First-principles data

Within r2SCAN+SOC, monoclinic Y₄Cu₄Se₃STe₄ (Pm, monoclinic) (remark: doubtful) is found to have an effective mass of electrons of 0.69 m0.